Simulation summary

According to HSE06, MnTe₄Zn₃ (space group R3m) (spins 120° spiral) has a net moment of 0.00 μB/atom.
At the PBEsol level, Ag₃Cu₅ (space group P2/m) (+3% biaxial strain in the (001) plane, other dimensions held) (remark: doubtful: the k-mesh, or the interpolation on it, may be too coarse) shows a density of states within about 0.2 eV of the Fermi level of 0.306 states/eV per atom.
At the HSE06 level, Al₂As₅BGa₂ (space group R3m) (-3.6% uniaxial strain along [0001]) shows a calculated smallest direct gap of 0.860 eV, an energy relative to the unstrained cell of 14.44 meV/atom and a uniaxial stress, positive in tension of -6.064 GPa.
According to r2SCAN, Ge₂Si (space group P6₃/mmc) has a density of 5.512 g/cm³, a mean distance to the nearest neighbour of 2.719 Å, a lattice constant a of 4.710 Å, a lattice constant c of 5.438 Å and a mean distance from the Ge site to its first shell of neighbours of 2.950 Å.
According to PET-OMat-S (machine-learned potential), Mn3Ir (space group I4/mmm) has a volume of 12.6 Å³/atom.
At the PET-OMat-S (machine-learned potential) level, AlCl₄Hg₂In (space group Cm) (remark: doubtful: it relaxed to a cell whose proportions differ from the given one's by over 8%; without LO-TO splitting) shows a top optical phonon of 474 cm-1.
According to HSE12s, BaCa₃Cu₂Rh₆ (space group R3m) has a calculated band gap of 0.00 eV.
According to r2SCAN, Pb3HfTi2O9 (space group Pm) (remark: doubtful) has a mean electron mass of 1.14 m_e.